DFT results

Task: estimate the r2SCAN result for ZnO (P63mc) with Lu on 1.39% of the Zn sites (5.9×10²⁰ cm⁻³) (periodic array of neutral dopants, at the undoped r2SCAN lattice, no spin-orbit coupling) (remark: the same calculation in HSE06 missed its lab check).
Answer: absorption-edge blueshift of the pristine host in the rigid-band approximation (RBA) at equivalent electron doping 0.956 eV, m*$_{opt}$ (undoped host, rigid bands, same electron concentration) 0.395 m_e and unscreened plasma frequency ħω_p (rigid-band model of the undoped host, same electron density) 1.43 eV

Q: What does TASK on r2SCAN geometries give for Si-doped Zn$_{2}$SnO$_{4}$ (P$_{4122}$), 6.25% Si_Zn, 1.5×10²¹ cm⁻³ (periodic neutral impurity centers of point group 2, first coordination shell of 4 O, pristine r2SCAN lattice vectors, non-SOC calculation) (remark: the same calculation in HSE06 missed its lab check; another form is close in energy, and other methods may prefer it)?
A: The absorption-edge blueshift of the pristine host in the rigid-band approximation (RBA) at equivalent electron doping is 1.800 eV, the m*$_{opt}$ (undoped host, rigid bands, same electron concentration) is 0.619 m_e and the unscreened plasma frequency ħω_p (rigid-band model of the undoped host, same electron density) is 2.62 eV.

Q: What does r2SCAN give for Ge:Cd (Fd-3m, [Cd] = 6.8×10²⁰ cm⁻³, 1.56% of Ge sites) (periodic neutral impurities, r2SCAN lattice of the undoped host, spin-orbit coupling neglected, conduction band minimum taken at the L point) (remark: the same calculation in HSE06 missed its lab check)?
A: The band-filling shift of the absorption edge for as many holes in the rigid bands of the dopant-free host is 0.923 eV, the optical mass m$_{opt}$ of the pristine host in the rigid-band approximation (RBA) at equivalent hole doping is 0.316 m_e and the unscreened plasmon energy of the undoped host at matched hole density in the rigid-band approximation (RBA) is 2.44 eV.

Task: estimate the LAK on r2SCAN+rVV10 geometries result for γ-InSe (R3m) with 2 % of the In atoms substituted by Zn, i.e. 3.4×10²⁰ Zn per cm³ (bulk, supercell with neutral dopants, site next to 3 Se and 1 In in the lower (−z) half-layer, fixed undoped r2SCAN+rVV10 lattice, Wyckoff site symmetry 3m, spin-orbit coupling omitted) (remark: the same calculation in HSE06 missed its lab check; another form is close in energy, and other methods may prefer it).
Answer: blue shift of the absorption edge 0.398 eV, hole optical mass 0.519 m_e and unscreened plasma frequency 0.950 eV

Q: What does r2SCAN give for F-43m CdTe containing 2.3×10²⁰ cm⁻³ of As_Te defects (1.56% of Te sites) (neutral dopants in a periodic supercell, lattice constants fixed at the undoped r2SCAN+rVV10 values, without SOC) (remark: the same calculation in HSE06 missed its lab check)?
A: The blue shift of the absorption edge is 0.112 eV, the hole optical mass is 0.641 m_e and the unscreened plasma frequency is 0.697 eV.

Task: estimate the TASK on r2SCAN geometries result for InSb (F-43m) with Cd on 6.25% of the In sites (9.0×10²⁰ cm⁻³) (periodic array of neutral dopants, at the undoped r2SCAN+rVV10 lattice, no spin-orbit coupling) (remark: the same calculation in HSE06 missed its lab check).
Answer: blue shift of the absorption edge 0.638 eV, hole optical mass 0.389 m_e and unscreened plasma frequency 1.79 eV

Task: estimate the HSE06 on r2SCAN geometries result for crystalline GaSb (F-43m) containing 6.25 Si_Ga impurities per hundred Ga sites (1.1×10²¹ cm⁻³) (neutral dopants in a periodic supercell, lattice constants fixed at the undoped r2SCAN+rVV10 values, without SOC) (remark: this method missed its lab check).
Answer: absorption-edge blueshift of the pristine host in the rigid-band approximation (RBA) at equivalent electron doping 0.681 eV, m*$_{opt}$ (undoped host, rigid bands, same electron concentration) 0.203 m_e and unscreened plasma frequency ħω_p (rigid-band model of the undoped host, same electron density) 2.73 eV

Task: estimate the r2SCAN result for MgZnO$_{2}$ (Pmc2₁) with 1.56% F on the O site, 6.6×10²⁰ F atoms/cm³ (ordered alloy, periodic array of neutral dopants, site beside 2 Mg and 2 Zn, at the undoped r2SCAN lattice, site symmetry m, no spin-orbit coupling) (remark: the same calculation in HSE06 missed its lab check; another form is close in energy, and other methods may prefer it).
Answer: absorption-edge blueshift of the pristine host in the rigid-band approximation (RBA) at equivalent electron doping 0.760 eV, m*$_{opt}$ (undoped host, rigid bands, same electron concentration) 0.439 m_e and unscreened plasma frequency ħω_p (rigid-band model of the undoped host, same electron density) 1.44 eV